Simulation summary

Calculations on a free-standing 2D crystal of NbTe$_{2}$ with DFT-PBE yield an electronic density of states near the Fermi level (within about 0.2 eV) of 0.733 states/eV per atom.
Calculations on Ba3TiO5 (I4/mcm) with DFT (LDA) (remark: doubtful) yield a lattice parameter a of 7.121 Å.
Calculations on TiHfCN (P4/mmm) (-1.6% uniaxial strain along [001]) with DFT-PBEsol yield a wavenumber of the lowest-lying optical phonon at the Brillouin zone centre (negative if imaginary) of 227.3 cm⁻¹.
With PET-OMAD-S (machine-learned potential), we obtain for HfTiSi4 (Amm2) (-1.5% biaxial strain in the (010) plane) an elastic strain energy of 4.721 meV/atom and an average in-plane stress (tensile positive) of -3.469 GPa.
With DFT-r2SCAN, we obtain for LiNbNCl (P-6m2) (remark: doubtful: it includes the strain energy of another functional's geometry) a ΔE$_{f}$ of -0.86 eV/atom.
With PET-OMat-S (machine-learned potential), we obtain for tetragonal MoWAl (No. 107) (remark: without LO-TO splitting) an ω$_{max}$(Γ) of 327 cm⁻¹.
Calculations on Ta3IrSi4 (Pm) with DFT-PBE (remark: doubtful: it includes the strain energy of another functional's geometry) yield a ΔE$_{f}$ of -0.32 eV/atom.
With DFT-PBEsol, we obtain for tetragonal ScMgKN$_{2}$ (No. 115) a lattice parameter a of 3.898 Å, a unit-cell parameter c of 6.204 Å, a theoretical density of 2.403 g/cm³, an average distance from each atom to its closest neighbor of 2.293 Å, a minimum first-shell coordination distance d$_{min}$ of Mg of 2.118 Å and a d$_{max}$ from Mg to its first coordination shell of 2.118 Å.
Calculations on hexagonal NbGaC$_{2}$ (No. 186) with DFT-PBEsol (remark: doubtful: the gap is so narrow that the bands may be inverted) yield an orientationally averaged effective hole mass (harmonic average) of 0.705 m_0.
Calculations on CdO (F-43m) (+1.5% biaxial strain in the (001) plane, other dimensions held) with LAK (remark: doubtful: the differences between the cells may be largely numerical noise or rounding) yield an elastic strain energy of 7.180 meV/atom.
With DFT-PBEsol, we obtain for rhombohedral GaZn$_{2}$CuSe$_{4}$ (No. 160) ((0001) in-plane biaxial strain of -1%) a volume per atom of 22.0 Å³/atom.
Calculations on rhombohedral SnMg$_{2}$SiO$_{6}$ (No. 146) (ε$_{biax}$ = +3% in the (0001) plane, all other strains zero) with PBEsol+D3(BJ) (remark: doubtful) yield an orientationally averaged effective hole mass (harmonic average) of 2.456 m_0.